Q: What does TASK on r²SCAN geometries give for Sn_Mg-doped MgZnO2 (Pmc21) at 6.25% site fraction, 1.3×10²¹ Sn/cm³ (neutral dopants arranged periodically in an ordered alloy, fixed undoped r2SCAN cell, without spin-orbit interaction) (remark: not checked against measurements)?
A: The calculated lowest in-gap impurity band centre, E − E_VBM is 0.12 eV, the calculated minimum energy of the lowest impurity band in the band gap, measured from the valence band maximum is 0.08 eV, the calculated top of the lowest impurity-derived gap band above Ev is 0.15 eV, the occupancy of the lowest-energy impurity band lying in the gap is 100 %, the fraction on Sn of the lowest impurity band in the gap is 0.0 % and the weight on atoms neighboring Sn of the lowest impurity band in the band gap is 20 %.